[DFT (r2SCAN)] Σ13 (320)[001] symmetric tilt grain boundary in rock-salt MgO (remark: from thin grains and few k-points, so it can be tenths of an eV off): highest occupied state energy referenced to the bulk valence-band maximum = 0.32 eV, lowest empty level relative to the bottom of the bulk conduction band = -1.03 eV
[DFT (r2SCAN)] Σ25 (430)[001] symmetric tilt grain boundary in diamond-cubic Si (remark: from thin grains and few k-points, so it can be tenths of an eV off; may depend on the cell's size): highest occupied state energy referenced to the bulk valence-band maximum = 0.12 eV, lowest empty level relative to the bottom of the bulk conduction band = 0.06 eV